r2SCAN on HSE06 geometries gives a complex of a substitutional lanthanum impurity at the hafnium site and a substitutional lanthanum impurity at the hafnium site in monoclinic hafnia (charge -1, spin 1/2, about C1 symmetry, nucleus: Hf with 7 O at 2.06 to 2.20 Å, 2.16 Å from the atom with the most spin) (remark: this charge is never the stable one; the isotropic part lacks core polarization) an A_iso(¹⁷⁷Hf) of -19.0 MHz and a ¹⁷⁷Hf dipolar HFC A_dip (A∥ = A_iso + 2A_dip) of -0.70 MHz.